Simulation summary

[r²SCAN+DMFT at 600 K with a fixed double counting, paramagnetic] ThMn2Si2 [I4/mmm], double counting: fixed, kelvin: 600: DMFT spectral gap in the paramagnetic state = 0.0 eV, DMFT long-time local moment along one axis in the paramagnetic state, maximum over sites = 2.24 Bohr magnetons, largest equal-time local moment along one axis in DMFT = 2.80 Bohr magnetons
[r2SCAN] (2 1 1) Nb4NiGa surface [P4/mcc], spin-unpolarized: work function φ = 4.30 eV
[HSE06 with spin-orbit coupling where it matters, averaged at 300 K, over all directions] ordered In0.75Al0.25N [Cm]: ⟨mh*⟩ (HSE06) = 0.97 m0
[BEEF-vdW, on RPBE's structures] rock-salt ZrC [Fm-3m], (100) surface, slab: large: O adsorption energy (BEEF-vdW) = -0.34 eV, adsorption energy ΔE_ads of OH calculated with the BEEF-vdW functional = -0.09 eV, ΔE_O* − ΔE_OH* (BEEF-vdW) = -0.25 eV
[r2SCAN] Ca2BiO2(AsO4) [Cmc21], neutral bismuth-site vacancy, bismuth-rich environment: E_form = 6.63 eV
[r2SCAN] Hf3GeN [Cmcm]: formation energy = -1.24 eV/atom
[r2SCAN] Er5S7 [C2/m]: theoretical density = 6.66 g/cm3, decomposition energy (negative if stable) = 6 meV per atom, electronic density of states at the Fermi level N(EF) = 0.11 per eV per atom [lab value: density = 6.71 g/cm³ (x-ray)]
[r2SCAN] (10-11) Ca2Rh3Si surface [R-3m]: work function φ = 2.59 eV
[r2SCAN] (10-17) GdPt5Sb surface [R-3]: surface energy per unit area = 1.43 J/m^2
[a search for surface states (r²SCAN)] rutile SnO2 (remark: may differ on a face or cut of like energy): theoretical extent of unoccupied surface states into the band gap = 0.00 eV, theoretical extent of occupied surface states into the band gap = 0.56 eV, theoretical total extent of surface states into the band gap = 0.56 eV
[HSE06] Mg2MoO5 [C2/m]: theoretical minimum direct band gap = 4.35 eV
[r2SCAN] (1 1 1) BaCu2Se2 surface [Pnma]: surface energy per unit area = 0.53 J/m^2
[r²SCAN+rVV10] Ca2In [Pnma], (210) surface: surface energy per unit area = 0.75 J/m^2
[a search for surface states (r²SCAN)] Tl2CdSnTe4 [I-42m] (remark: may differ on a face or cut of like energy; a narrow gap among heavy atoms, without spin-orbit coupling): theoretical surface electronic gap from a semilocal exchange-correlation functional = 0.80 eV
[r2SCAN] Mg2AsN3 [Cmc21]: net magnetization = 0.00 μB per atom
[band alignment in G0W0 (on r²SCAN's bands)] beta-GaO(OH) [Pmn21], (1 0 0) surface plane: E_vac − E_VBM at the G0W0 level = 8.93 eV, EA (G0W0) = 2.81 eV